Relaxed structures from a DFT study of these cases:
- an O vacancy with added 2 H near the interface of amorphous Al2O3 on ZnO(11-20)
- an O vacancy near the interface of amorphous Al2O3 on ZnO(11-20)

They can include metastable forms and reference structures, such as a clean host or a free molecule. Learned potentials proposed many of the starting structures, and made any amorphous part.

A periodic cell (Al50H2O138Zn64, charge +2), relaxed in r2SCAN:
254
Lattice="11.2082 0 0 0 10.4233 0 0 0 24.4161" pbc="T T T"
Zn 7.537 2.703 0.253
O 3.928 7.171 0.523
O 9.678 1.752 0.57
Zn 3.821 5.172 0.627
O 7.567 10.068 0.604
Zn 9.559 10.215 0.587
O 7.555 4.613 0.69
O 3.778 2.086 0.849
Zn 1.864 2.628 0.799
O 1.863 4.624 0.76
O 9.47 7.29 0.846
Zn 1.977 7.917 0.785
O 1.985 9.821 0.79
Zn 3.729 0.079 0.946
Zn 9.306 5.263 0.945
Zn 7.637 7.955 0.853
O 6.714 2.095 2.178
Zn 10.335 2.531 2.247
Zn 6.634 5.209 2.24
Zn 6.719 0.142 2.306
O 4.723 4.658 2.293
Zn 4.816 7.81 2.267
O 4.87 9.8 2.339
O 10.376 9.778 2.337
Zn 1.025 10.406 2.343
O 1.026 1.971 2.386
Zn 4.874 2.692 2.399
O 10.401 4.528 2.375
O 1.114 7.186 2.442
O 6.672 7.205 2.367
Zn 10.47 7.824 2.447
Zn 1.028 5.234 2.473
Zn 7.602 2.635 3.837
O 3.887 1.97 3.941
O 9.459 1.969 3.919
O 7.572 4.605 3.919
O 3.896 7.211 3.919
O 7.603 9.792 3.893
Zn 9.467 10.414 3.946
Zn 2.011 2.575 3.978
O 2.01 4.556 4.018
Zn 3.859 5.235 3.955
Zn 9.446 5.177 3.99
O 9.475 7.157 4.018
Zn 2.031 7.841 4.036
Zn 7.607 7.809 3.977
O 2.016 9.81 3.979
Zn 3.889 10.409 3.95
O 6.687 1.967 5.489
Zn 4.821 2.594 5.55
Zn 10.411 2.574 5.521
Zn 6.667 5.199 5.536
Zn 6.686 10.41 5.511
O 1.071 1.957 5.603
O 4.797 4.575 5.57
O 10.412 4.552 5.597
Zn 1.07 5.183 5.624
O 1.085 7.161 5.643
O 6.684 7.173 5.609
Zn 4.819 7.798 5.559
Zn 10.42 7.785 5.616
O 4.824 9.772 5.559
O 10.415 9.763 5.563
Zn 1.069 10.402 5.582
Zn 7.631 2.565 7.091
O 7.629 9.755 7.123
O 3.88 1.945 7.162
O 9.495 1.934 7.169
Zn 2.015 2.57 7.205
O 7.613 4.543 7.155
Zn 3.87 5.183 7.184
Zn 9.478 5.168 7.202
O 3.893 7.159 7.204
Zn 2.022 7.783 7.247
Zn 7.628 7.784 7.209
O 2.013 9.758 7.2
Zn 3.877 10.389 7.15
Zn 9.491 10.376 7.178
O 2.007 4.548 7.251
O 9.496 7.146 7.263
O 6.703 1.928 8.734
Zn 4.84 2.568 8.742
Zn 10.443 2.556 8.749
Zn 6.662 5.163 8.734
Zn 6.688 10.37 8.719
O 4.794 4.547 8.833
O 10.421 4.535 8.84
Zn 4.849 7.772 8.802
Zn 10.449 7.761 8.846
O 4.828 9.744 8.762
O 10.431 9.732 8.807
Zn 1.077 10.387 8.796
O 1.101 1.946 8.866
Zn 1.084 5.154 8.862
O 1.109 7.134 8.909
O 6.719 7.132 8.873
Zn 7.658 2.556 10.295
O 7.677 9.666 10.274
Zn 3.862 10.376 10.335
O 3.923 1.937 10.365
O 9.523 1.917 10.404
O 7.619 4.537 10.351
Zn 9.501 5.112 10.442
Zn 3.835 5.153 10.425
O 2.005 9.722 10.397
Zn 9.506 10.352 10.415
Zn 2.07 2.56 10.457
O 1.955 4.549 10.542
O 3.967 7.125 10.466
Zn 7.686 7.713 10.459
Zn 2.111 7.761 10.459
O 9.572 7.099 10.57
O 6.702 1.748 11.907
Zn 10.602 2.384 11.938
Zn 6.654 5.126 11.948
O 4.851 9.719 11.916
Zn 6.723 10.169 11.898
Zn 4.821 2.502 12.008
Zn 10.594 7.848 12.017
O 10.364 4.379 12.148
O 4.795 4.519 12.098
Zn 4.904 7.736 12.105
O 10.468 9.809 12.077
Zn 1.198 10.319 12.102
O 1.269 1.869 12.177
Zn 1.075 5.079 12.242
O 1.206 7.141 12.274
O 6.807 7.082 12.3
O 7.667 3.959 13.141
H 8.854 6.191 13.249
O 7.926 9.369 13.177
O 2.599 9.451 13.214
Al 7.61 2.245 13.326
O 3.723 1.628 13.368
O 9.288 1.603 13.433
O 3.742 6.807 13.44
O 2.403 4.22 13.499
Al 9.203 4.643 13.492
Al 4.116 10.327 13.51
Al 3.983 5.047 13.645
Al 2.281 7.792 13.586
Al 7.931 7.648 13.67
Al 2.176 2.398 13.798
Al 9.545 9.932 13.765
O 9.851 8.042 14.032
O 0.563 2.876 14.461
O 0.265 5.595 14.469
O 5.431 9.892 14.509
O 11.08 0.137 14.55
O 6.757 1.847 14.785
Al 10.476 1.799 14.791
H 10.688 5 14.841
O 4.961 4.234 14.876
O 9.569 4.115 15.103
Al 11.017 7.197 15.078
O 1.279 8.151 15.074
Al 6.804 0.095 15.328
Al 1.435 4.362 15.335
O 7.54 7.234 15.36
O 8.609 10.24 15.458
O 2.414 0.448 15.653
Al 1.029 9.871 15.706
O 2.577 3.003 15.803
O 2.829 5.554 15.756
Al 6.162 3.122 15.889
Al 3.855 4.15 16.323
O 4.964 7.682 16.33
O 6.904 4.758 16.36
O 10.048 1.854 16.486
Al 6.214 6.406 16.489
O 10.266 6.755 16.582
Al 10.065 3.605 16.734
Al 8.655 7.413 16.757
Al 3.196 1.503 16.854
O 4.699 2.656 16.929
O 0.418 4.436 16.852
Al 3.476 6.76 17.018
O 6.39 10.35 17.036
Al 9.443 0.128 17.053
O 11.129 9.77 17.165
O 7.269 2.533 17.278
O 4.671 5.411 17.488
Al 5.046 9.108 17.615
O 1.771 6.867 17.73
O 3.933 0.043 17.811
O 8.826 8.838 17.776
Al 7.484 4.168 17.904
O 7.327 6.843 17.883
Al 0.257 5.944 17.995
O 9.221 4.378 18.102
Al 7.01 1.108 18.256
O 2.188 1.622 18.418
O 3.937 7.883 18.462
O 8.705 0.732 18.601
O 2.846 4.181 18.823
Al 11.093 9.036 18.826
Al 7.613 8.27 18.973
Al 1.375 3.069 19.11
Al 4.568 4.507 19.064
O 10.693 7.291 19.1
Al 2.844 0.154 19.188
O 6.316 4.111 19.224
Al 2.397 7.689 19.181
O 6.142 9.203 19.185
O 10.907 2.39 19.338
O 1.636 9.265 19.273
O 0.423 4.753 19.375
Al 10.007 3.953 19.737
O 6.306 1.467 19.942
Al 9.719 1.263 20.07
O 10.401 9.944 20.178
O 8.664 2.786 20.255
O 2.188 6.65 20.495
O 8.17 7.758 20.531
Al 5.702 10.292 20.527
Al 7.001 3.108 20.578
Al 2.375 4.83 20.702
Al 9.813 6.965 20.653
O 3.904 10.324 20.661
O 4.233 4.752 20.787
O 1.822 3.067 20.863
O 9.496 5.232 20.891
O 6.889 4.397 21.804
O 11.049 7.644 21.759
O 10.15 1.186 21.944
O 6.653 9.658 21.868
O 1.383 0.185 22.022
Al 10.886 9.932 21.953
Al 5.306 5.094 22.139
Al 1.663 1.991 22.204
O 5.465 6.855 22.158
Al 1.608 7.103 22.165
Al 7.108 7.79 22.164
O 1.854 5.281 22.38
Al 3.127 10.124 22.361
Al 8.674 4.946 22.515
O 2.933 8.284 22.534
O 3.308 1.588 22.724
O 8.494 6.79 22.785
O 8.774 3.284 23.066
Al 10.121 2.273 23.354
Al 4.575 7.932 23.426
O 10.165 9.23 23.433
O 0.675 2.799 23.478
O 4.628 4.178 23.513
O 6.131 1.582 23.618
O 10.299 5.308 23.593
Al 10.228 7.371 23.565
O 4.517 9.818 23.58
Al 6.363 10.171 23.634
Al 4.56 2.401 23.684
Al 0.843 5.064 23.774
O 6.39 8.25 23.838
O 0.868 6.985 23.919

A periodic cell (Al50H2O138Zn64, charge +2), relaxed in r2SCAN:
254
Lattice="11.2082 0 0 0 10.4233 0 0 0 24.4161" pbc="T T T"
Zn 7.526 2.705 0.256
O 3.925 7.171 0.527
O 9.684 1.746 0.581
Zn 3.819 5.172 0.624
O 7.566 10.067 0.599
Zn 9.559 10.211 0.59
O 7.553 4.62 0.686
Zn 1.865 2.627 0.798
O 1.863 4.62 0.757
Zn 1.972 7.917 0.777
Zn 7.637 7.954 0.848
O 1.986 9.821 0.786
Zn 3.73 0.078 0.947
O 3.779 2.085 0.855
O 9.469 7.285 0.855
Zn 9.306 5.258 0.955
O 6.725 2.097 2.18
Zn 6.641 5.217 2.242
Zn 6.728 0.142 2.304
Zn 10.342 2.531 2.252
O 4.733 4.661 2.285
Zn 4.822 7.813 2.262
O 4.878 9.803 2.336
O 10.381 9.778 2.342
Zn 1.029 10.406 2.34
O 1.032 1.97 2.386
Zn 4.884 2.696 2.395
O 10.407 4.529 2.384
O 1.119 7.189 2.442
O 6.679 7.211 2.372
Zn 10.474 7.824 2.45
Zn 1.034 5.238 2.464
Zn 7.617 2.641 3.836
O 3.904 1.975 3.942
O 9.473 1.975 3.93
O 7.588 4.611 3.916
Zn 3.876 5.241 3.947
O 3.911 7.217 3.922
O 7.615 9.799 3.893
Zn 2.028 2.579 3.967
O 2.029 4.559 3.999
Zn 9.462 5.182 4.003
O 9.488 7.162 4.029
Zn 2.046 7.847 4.027
Zn 7.621 7.815 3.976
O 2.031 9.815 3.974
Zn 3.905 10.414 3.95
Zn 9.479 10.42 3.952
O 6.711 1.975 5.495
Zn 4.845 2.602 5.544
Zn 10.432 2.583 5.528
Zn 6.696 5.207 5.538
Zn 6.706 10.418 5.515
O 1.089 1.962 5.592
O 4.827 4.582 5.555
O 10.434 4.562 5.612
Zn 1.09 5.194 5.596
O 1.103 7.171 5.639
O 6.707 7.182 5.617
Zn 4.841 7.805 5.556
Zn 10.438 7.795 5.622
O 4.844 9.779 5.558
O 10.432 9.773 5.569
Zn 1.087 10.409 5.576
Zn 7.661 2.577 7.092
O 7.653 9.768 7.126
O 3.909 1.953 7.16
O 9.526 1.951 7.185
Zn 2.043 2.576 7.184
O 2.044 4.556 7.209
O 7.655 4.554 7.15
Zn 3.908 5.19 7.169
Zn 9.516 5.181 7.227
O 3.921 7.167 7.207
Zn 2.051 7.794 7.233
Zn 7.658 7.798 7.21
O 2.037 9.767 7.192
Zn 3.902 10.398 7.152
Zn 9.515 10.393 7.185
O 9.526 7.158 7.277
O 6.749 1.94 8.741
Zn 4.883 2.571 8.733
Zn 6.73 5.182 8.738
Zn 6.721 10.383 8.726
O 1.117 1.948 8.832
Zn 10.466 2.581 8.77
O 4.866 4.552 8.794
Zn 1.108 5.181 8.79
Zn 4.887 7.785 8.797
O 4.859 9.755 8.762
O 10.443 9.751 8.822
Zn 1.093 10.391 8.783
O 10.451 4.562 8.89
O 1.135 7.154 8.902
O 6.757 7.151 8.884
Zn 10.47 7.778 8.864
Zn 7.683 2.579 10.312
O 7.707 9.692 10.29
Zn 3.894 10.379 10.339
O 3.966 1.938 10.353
O 9.566 1.98 10.447
Zn 2.106 2.515 10.414
O 2.068 4.516 10.396
O 7.666 4.561 10.366
Zn 3.941 5.166 10.382
Zn 2.159 7.796 10.435
O 2.027 9.748 10.388
Zn 9.531 10.409 10.426
Zn 9.544 5.125 10.521
O 4.009 7.137 10.468
Zn 7.717 7.739 10.472
O 9.595 7.109 10.588
O 6.697 1.766 11.898
O 4.858 9.718 11.931
Zn 6.724 10.189 11.898
Zn 10.624 2.438 12.014
Zn 4.822 2.508 12.017
Zn 1.292 5.098 12.026
Zn 6.707 5.139 11.975
Zn 10.618 7.886 12.014
O 1.289 1.891 12.138
O 4.832 4.537 12.088
Zn 4.928 7.741 12.131
O 10.482 9.831 12.074
Zn 1.207 10.34 12.101
O 1.228 7.13 12.224
O 10.432 4.485 12.305
O 6.867 7.093 12.328
O 7.71 3.951 13.128
O 2.589 9.437 13.2
O 7.897 9.425 13.221
Al 7.602 2.24 13.329
O 3.709 1.626 13.36
O 9.263 1.558 13.402
O 2.408 4.228 13.427
O 3.734 6.808 13.435
Al 4.097 10.324 13.526
Al 3.984 5.049 13.622
H 11.195 5.336 13.56
H 8.851 6.124 13.63
Al 2.257 7.781 13.59
Al 9.21 4.578 13.7
Al 7.931 7.7 13.716
Al 2.162 2.413 13.779
Al 9.538 10.011 13.76
O 9.825 8.072 13.997
O 0.538 2.887 14.403
O 0.302 5.66 14.43
O 5.401 9.88 14.531
O 11.048 0.21 14.566
O 6.721 1.842 14.772
Al 10.369 1.906 14.846
O 4.936 4.233 14.864
O 9.454 3.659 15.147
Al 10.958 7.218 15.074
O 1.225 8.171 15.052
Al 6.791 0.086 15.327
Al 1.342 4.349 15.328
O 7.497 7.301 15.399
O 8.599 10.273 15.489
O 2.41 0.425 15.65
O 2.77 5.542 15.747
Al 0.986 9.9 15.696
O 2.531 3.001 15.766
Al 6.137 3.119 15.88
Al 3.809 4.145 16.292
O 6.888 4.77 16.341
O 4.92 7.674 16.322
Al 6.18 6.415 16.495
O 10.169 1.769 16.608
O 10.215 6.739 16.565
Al 3.169 1.492 16.848
Al 10.05 3.519 16.814
O 0.353 4.443 16.836
Al 8.62 7.417 16.787
O 4.659 2.657 16.908
Al 3.435 6.749 17.008
O 6.363 10.343 17.038
Al 9.45 0.115 17.08
O 11.115 9.706 17.168
O 7.243 2.532 17.272
O 4.635 5.399 17.469
Al 5.015 9.104 17.61
O 1.734 6.859 17.73
O 3.909 0.042 17.82
O 8.802 8.83 17.808
Al 7.457 4.174 17.891
O 7.291 6.832 17.902
Al 0.22 5.931 17.993
O 9.189 4.361 18.126
Al 6.99 1.102 18.25
O 2.16 1.618 18.415
O 3.908 7.87 18.455
O 8.677 0.724 18.619
O 2.819 4.177 18.831
Al 11.076 9.015 18.837
Al 7.579 8.263 18.992
Al 1.352 3.06 19.125
Al 4.543 4.501 19.05
O 10.661 7.272 19.103
Al 2.818 0.149 19.192
O 6.293 4.109 19.213
Al 2.373 7.678 19.179
O 6.108 9.193 19.191
O 1.616 9.254 19.289
O 10.885 2.384 19.369
O 0.392 4.739 19.367
Al 9.981 3.944 19.761
O 6.277 1.467 19.935
Al 9.691 1.252 20.084
O 10.384 9.933 20.186
O 8.641 2.775 20.277
O 2.168 6.64 20.494
O 8.148 7.748 20.545
Al 5.678 10.291 20.527
Al 6.975 3.105 20.57
Al 2.369 4.824 20.704
Al 9.792 6.955 20.663
O 3.88 10.325 20.666
O 4.224 4.75 20.779
O 1.811 3.062 20.872
O 9.479 5.224 20.91
O 6.874 4.391 21.803
O 11.034 7.632 21.763
O 6.636 9.657 21.866
O 1.368 0.183 22.03
O 10.131 1.175 21.957
Al 10.873 9.927 21.959
Al 5.293 5.092 22.134
Al 1.65 1.987 22.211
O 5.453 6.852 22.163
Al 1.596 7.095 22.166
Al 7.096 7.787 22.169
O 1.849 5.274 22.382
Al 3.112 10.12 22.366
Al 8.654 4.939 22.53
O 2.92 8.278 22.538
O 3.293 1.585 22.735
O 8.48 6.785 22.799
O 8.76 3.278 23.082
Al 10.11 2.268 23.363
Al 4.565 7.931 23.427
O 10.16 9.219 23.44
O 0.663 2.804 23.481
O 4.618 4.175 23.509
O 6.121 1.58 23.622
O 10.291 5.302 23.6
Al 10.222 7.361 23.57
O 4.507 9.815 23.579
Al 6.355 10.17 23.632
Al 4.551 2.399 23.684
Al 0.835 5.05 23.772
O 6.38 8.251 23.841
O 0.861 6.976 23.921

A periodic cell (Al50H2O138Zn64, charge +2), relaxed in r2SCAN:
254
Lattice="11.2082 0 0 0 10.4233 0 0 0 24.4161" pbc="T T T"
Zn 7.566 2.707 0.263
O 3.945 7.179 0.518
O 9.66 1.76 0.57
Zn 3.832 5.18 0.638
O 7.577 10.078 0.611
Zn 9.566 10.221 0.592
O 7.566 4.62 0.691
O 3.789 2.094 0.846
Zn 1.872 2.635 0.794
O 1.873 4.636 0.782
O 9.473 7.3 0.844
Zn 1.998 7.93 0.812
O 2 9.834 0.773
Zn 9.314 5.275 0.948
Zn 7.641 7.97 0.87
Zn 3.742 0.089 0.953
O 6.716 2.097 2.172
Zn 10.336 2.534 2.245
Zn 6.643 5.205 2.249
Zn 6.723 0.146 2.312
O 4.731 4.66 2.3
Zn 4.823 7.808 2.277
O 4.878 9.797 2.336
O 10.385 9.774 2.332
Zn 1.032 10.404 2.333
O 1.023 1.968 2.364
Zn 4.88 2.695 2.404
O 10.4 4.531 2.38
O 1.115 7.186 2.443
O 6.677 7.201 2.37
Zn 1.027 5.235 2.495
Zn 10.469 7.821 2.459
Zn 7.598 2.629 3.839
O 3.886 1.96 3.931
O 9.45 1.956 3.899
O 7.567 4.598 3.932
O 3.889 7.2 3.912
O 7.606 9.777 3.883
Zn 3.885 10.398 3.945
Zn 9.468 10.403 3.943
Zn 2.012 2.567 3.952
O 2.01 4.546 4.026
Zn 3.859 5.225 3.965
Zn 9.442 5.167 4.005
O 9.472 7.145 4.02
Zn 7.604 7.794 3.994
O 2.016 9.794 3.962
Zn 2.023 7.826 4.053
O 1.055 1.923 5.543
O 6.675 1.949 5.476
Zn 4.813 2.575 5.548
Zn 10.401 2.554 5.505
O 10.41 9.735 5.549
O 4.822 9.754 5.544
Zn 6.683 10.393 5.498
O 10.399 4.531 5.612
O 4.792 4.553 5.574
Zn 1.056 5.163 5.633
Zn 6.663 5.181 5.558
O 1.066 7.137 5.642
O 6.675 7.155 5.619
Zn 4.81 7.78 5.556
Zn 10.399 7.759 5.641
Zn 1.061 10.369 5.571
O 9.468 1.903 7.123
Zn 7.614 2.548 7.083
Zn 1.998 2.55 7.128
O 7.623 9.726 7.097
Zn 3.858 10.363 7.129
O 3.863 1.921 7.157
O 7.598 4.524 7.182
Zn 3.86 5.147 7.194
Zn 9.472 5.132 7.235
O 3.87 7.121 7.175
Zn 7.605 7.758 7.237
O 2.013 9.699 7.171
Zn 9.486 10.348 7.166
O 1.992 4.522 7.255
O 9.467 7.107 7.275
Zn 1.993 7.725 7.27
O 1.042 1.849 8.71
O 6.676 1.913 8.718
Zn 10.404 2.519 8.718
Zn 4.825 2.551 8.735
O 4.822 9.716 8.731
Zn 6.678 10.358 8.674
O 4.8 4.523 8.836
Zn 6.665 5.161 8.773
Zn 4.806 7.744 8.769
O 10.426 9.656 8.767
Zn 1.066 10.291 8.773
O 10.397 4.495 8.883
Zn 1.07 5.094 8.895
O 1.064 7.074 8.917
O 6.679 7.127 8.908
Zn 10.399 7.686 8.893
Zn 2.086 2.374 10.238
O 7.677 9.624 10.204
O 9.384 1.828 10.271
Zn 7.596 2.63 10.265
Zn 3.857 10.333 10.297
O 3.962 1.891 10.393
O 7.608 4.598 10.419
Zn 3.824 5.102 10.43
O 3.825 7.08 10.372
O 2.014 9.69 10.395
Zn 9.522 10.258 10.38
O 2.009 4.38 10.483
Zn 9.543 5.083 10.542
Zn 1.938 7.699 10.546
Zn 7.659 7.69 10.51
O 9.531 7.081 10.624
Zn 6.818 10.338 11.749
Zn 10.411 2.152 11.844
O 1.125 1.878 11.898
O 6.679 1.869 11.926
Zn 4.731 7.702 11.927
O 4.947 9.723 11.852
Zn 4.75 2.558 12.056
O 4.812 4.566 12.139
Zn 6.706 5.204 12.073
O 10.463 9.827 12.061
Zn 1.191 10.334 12.09
Zn 1.18 3.972 12.218
O 10.408 4.193 12.153
Zn 10.397 7.786 12.23
O 6.591 7.201 12.385
O 1.148 7.323 12.366
O 7.951 9.505 13.119
O 7.76 4.075 13.222
Al 7.622 2.357 13.339
H 9.187 6.249 13.315
O 2.699 9.531 13.259
O 9.24 1.582 13.414
H 0.734 6.052 13.431
Al 4.285 10.268 13.428
O 3.853 1.567 13.522
O 3.723 6.856 13.451
O 2.516 4.11 13.631
Al 9.392 4.687 13.572
Al 2.285 7.886 13.623
Al 3.988 5.094 13.68
Al 6.956 8.242 13.821
Al 9.581 9.969 13.775
O 10.018 8.242 14.19
O 0.422 5.753 14.329
Al 2.395 2.169 14.406
O 0.708 2.825 14.442
O 5.715 9.617 14.374
O 11.093 0.281 14.546
O 6.67 1.887 14.749
Al 10.421 1.978 14.777
O 4.961 4.279 14.933
O 9.601 3.735 15.036
Al 11.088 7.281 15.13
O 1.385 8.258 15.176
Al 1.428 4.43 15.253
O 7.388 7.397 15.329
Al 6.856 0.209 15.364
O 8.605 10.329 15.499
O 2.38 0.694 15.637
Al 1.016 9.988 15.69
O 2.854 5.613 15.766
Al 6.164 3.192 15.889
O 2.573 3.092 16.009
Al 3.867 4.242 16.399
O 6.927 4.825 16.367
O 4.924 7.751 16.352
Al 6.196 6.464 16.528
O 10.188 1.85 16.558
O 10.234 6.769 16.556
Al 8.646 7.539 16.618
Al 10.118 3.613 16.719
O 0.401 4.553 16.737
O 6.298 0.014 17.011
Al 3.229 1.588 17.022
O 4.727 2.721 16.996
Al 3.445 6.826 17.025
Al 9.51 0.204 17.062
O 7.293 2.559 17.237
O 11.186 9.812 17.179
O 4.691 5.493 17.524
O 1.756 6.895 17.744
O 8.874 8.897 17.737
Al 5.029 9.13 17.662
O 3.862 0.036 17.808
O 7.361 6.933 17.833
Al 7.525 4.189 17.884
Al 0.222 5.973 17.954
O 9.253 4.375 18.081
Al 7.016 1.151 18.248
O 2.217 1.649 18.537
O 3.923 7.914 18.507
O 8.703 0.764 18.605
Al 11.089 9.048 18.821
O 2.892 4.208 18.863
Al 7.672 8.319 18.941
Al 4.613 4.55 19.086
O 10.693 7.308 19.096
Al 2.829 0.135 19.249
Al 1.392 3.119 19.177
O 6.362 4.148 19.211
Al 2.375 7.683 19.208
O 6.183 9.256 19.161
O 0.413 4.75 19.29
O 1.623 9.259 19.323
O 10.942 2.395 19.408
Al 10.024 3.962 19.724
O 6.308 1.507 19.933
Al 9.725 1.276 20.09
O 10.393 9.954 20.175
O 8.678 2.806 20.251
O 2.198 6.635 20.519
O 8.186 7.784 20.51
Al 5.736 10.322 20.531
Al 7.023 3.142 20.576
Al 9.827 6.986 20.657
O 3.938 10.327 20.671
O 4.302 4.763 20.817
Al 2.47 4.85 20.781
O 1.841 3.136 20.92
O 9.537 5.246 20.884
O 6.933 4.425 21.806
O 11.076 7.673 21.756
O 6.683 9.68 21.864
Al 10.901 9.934 21.947
O 1.405 0.201 22
O 10.149 1.18 21.954
Al 1.681 2.002 22.219
Al 5.361 5.114 22.177
O 5.492 6.874 22.158
Al 1.629 7.129 22.185
Al 7.136 7.812 22.153
O 1.929 5.317 22.444
Al 3.151 10.139 22.374
Al 8.719 4.961 22.508
O 2.958 8.304 22.532
O 3.332 1.6 22.721
O 8.533 6.811 22.757
O 8.809 3.305 23.064
Al 10.135 2.272 23.36
Al 4.601 7.947 23.43
O 10.179 9.245 23.435
O 0.689 2.774 23.495
O 4.664 4.188 23.529
O 6.155 1.595 23.611
O 10.328 5.332 23.595
Al 10.239 7.394 23.572
O 4.543 9.831 23.584
Al 6.387 10.185 23.636
Al 4.584 2.41 23.69
Al 0.87 5.119 23.807
O 6.42 8.263 23.83
O 0.879 7.022 23.93
